With r2SCAN+D3(BJ), we obtain for a neutral hafnium monovacancy (site 1 of 3) in Pt₂Hf₃S₃Se₇ (space group P3m1, #156) (supercell size: 45 atoms) an average outward displacement of the defect's nearest neighbors of -0.051 angstrom and a maximum host-atom displacement Δr_max of 0.306 angstrom.

Calculations on a neutral nickel monovacancy (site 1 of 2) in InNi₆Sb (space group P6̄m2, #187) (supercell size: 24 atoms) with r2SCAN yield an average outward displacement of the defect's nearest neighbors of -0.012 angstrom and a maximum host-atom displacement Δr_max of 0.092 angstrom.

With r2SCAN, we obtain for a neutral cobalt monovacancy (next to 4 Co and 8 Cu) in CuNiCo (space group P4mm, #99) (supercell size: 54 atoms) an average outward displacement of the defect's nearest neighbors of -0.016 angstrom and a maximum host-atom displacement Δr_max of 0.037 angstrom.

Calculations on a neutral Ti-on-Te antisite (site 6 of 7) in Zr3TiSeTe7 (space group P3m1) (36-atom cell) with r2SCAN+D3(BJ) yield an average outward displacement of the defect's nearest neighbors of -0.076 angstrom and a maximum host-atom displacement Δr_max of 0.165 angstrom.

With r2SCAN, we obtain for a neutral bromine monovacancy in CoFrBr₃ (space group P6₃/mmc, #194) (supercell size: 30 atoms) an average outward displacement of the defect's nearest neighbors of 0.328 angstrom and a maximum host-atom displacement Δr_max of 0.329 angstrom.

Calculations on a neutral hafnium monovacancy (site 3 of 3) in Hf₅Te₈ (space group C2/m, #12) (supercell size: 26 atoms) with r2SCAN yield an average outward displacement of the defect's nearest neighbors of -0.046 angstrom and a maximum host-atom displacement Δr_max of 0.116 angstrom.

With r2SCAN+rVV10, we obtain for a neutral germanium antisite on the selenium site (site 2 of 4) in Sc₂GeSe₄ (space group R3m, #160) (supercell size: 28 atoms) an average outward displacement of the defect's nearest neighbors of 0.010 angstrom and a maximum host-atom displacement Δr_max of 0.071 angstrom.

With r2SCAN, we obtain for a neutral Al vacancy (site 1 of 4) in Ti2TaRuAl4 (space group Pmm2) (32-atom cell) an average outward displacement of the defect's nearest neighbors of -0.034 angstrom and a maximum host-atom displacement Δr_max of 0.172 angstrom.

With HSE06, we obtain for a neutral gold monovacancy in AuK₃Se₂ (space group R3̄c, #167) (supercell size: 24 atoms) an average outward displacement of the defect's nearest neighbors of -0.238 angstrom and a maximum host-atom displacement Δr_max of 0.238 angstrom.

With PBEsol, we obtain for a neutral boron monovacancy (site 1 of 3) in WUB₄ (space group Cmmm, #65) (supercell size: 24 atoms) an average outward displacement of the defect's nearest neighbors of 0.112 angstrom and a maximum host-atom displacement Δr_max of 0.183 angstrom.

Calculations on a neutral tellurium monovacancy (site 1 of 6) in ZnHgCd₄Te₆ (space group Cm, #8) (supercell size: 36 atoms) with HSE06 yield an average outward displacement of the defect's nearest neighbors of -0.267 angstrom and a maximum host-atom displacement Δr_max of 0.924 angstrom.

Calculations on a neutral zinc monovacancy in ZnHg₃S₂Se₂ (space group Cmm2, #35) (supercell size: 32 atoms) with r2SCAN yield an average outward displacement of the defect's nearest neighbors of -0.094 angstrom and a maximum host-atom displacement Δr_max of 0.171 angstrom.

Calculations on a neutral fluorine monovacancy (4-fold site) in calcium fluoride (CaF₂) (space group P6̄2m, #189) (supercell size: 54 atoms) with HSE06 yield an average outward displacement of the defect's nearest neighbors of -0.006 angstrom and a maximum host-atom displacement Δr_max of 0.039 angstrom.

With r2SCAN, we obtain for a neutral molybdenum antisite on the niobium site (site 2 of 3) in MoNb₂N₃ (space group P6̄m2, #187) (supercell size: 48 atoms) an average outward displacement of the defect's nearest neighbors of -0.023 angstrom and a maximum host-atom displacement Δr_max of 0.024 angstrom.

With r2SCAN, we obtain for a neutral vanadium antisite on the phosphorus site (9-fold site) in NiVP (space group P6̄2m, #189) (supercell size: 27 atoms) an average outward displacement of the defect's nearest neighbors of 0.034 angstrom and a maximum host-atom displacement Δr_max of 0.080 angstrom.

With r2SCAN, we obtain for a neutral Cd vacancy (site 1 of 3) in Cd3ZnS2Te2 (space group Pm) (32-atom cell) an average outward displacement of the defect's nearest neighbors of -0.098 angstrom and a maximum host-atom displacement Δr_max of 0.222 angstrom.

With r2SCAN, we obtain for a neutral aluminum monovacancy in AlPt₆Ta (space group P4/mmm, #123) (supercell size: 32 atoms) an average outward displacement of the defect's nearest neighbors of -0.001 angstrom and a maximum host-atom displacement Δr_max of 0.058 angstrom.

Calculations on a neutral Hf vacancy (site 2 of 4) in Hf4TaNb3N8 (space group Pm) (32-atom cell) with r2SCAN yield an average outward displacement of the defect's nearest neighbors of 0.073 angstrom and a maximum host-atom displacement Δr_max of 0.102 angstrom.

With r2SCAN, we obtain for a neutral gold monovacancy in Ga₆Au₃Sr₂ (space group P31m, #157) (supercell size: 33 atoms) an average outward displacement of the defect's nearest neighbors of -0.143 angstrom and a maximum host-atom displacement Δr_max of 0.453 angstrom.

With HSE06, we obtain for a neutral fluorine monovacancy (next to 1 Ca, 8 F, 2 La and 1 Na) in LaCaNaF₆ (space group P3, #143) (supercell size: 27 atoms) an average outward displacement of the defect's nearest neighbors of -0.006 angstrom and a maximum host-atom displacement Δr_max of 0.061 angstrom.

With r2SCAN, we obtain for a neutral germanium monovacancy in ScGeSe (space group P4/nmm, #129) (supercell size: 24 atoms) an average outward displacement of the defect's nearest neighbors of 0.059 angstrom and a maximum host-atom displacement Δr_max of 0.096 angstrom.

Calculations on a neutral indium monovacancy in AlInZnZr (space group Pmmm, #47) (supercell size: 32 atoms) with r2SCAN yield an average outward displacement of the defect's nearest neighbors of -0.078 angstrom and a maximum host-atom displacement Δr_max of 0.168 angstrom.

Calculations on a neutral Nb vacancy (next to 3 Nb, 12 V and 1 Zr) in ZrNb3V8 (space group P3m1) (36-atom cell) with r2SCAN yield an average outward displacement of the defect's nearest neighbors of 0.046 angstrom and a maximum host-atom displacement Δr_max of 0.100 angstrom.

Calculations on a neutral sulfur antisite on the ruthenium site in Cu₃RuS₄ (space group I4̄2m, #121) (supercell size: 32 atoms) with r2SCAN yield an average outward displacement of the defect's nearest neighbors of 0.121 angstrom and a maximum host-atom displacement Δr_max of 0.252 angstrom.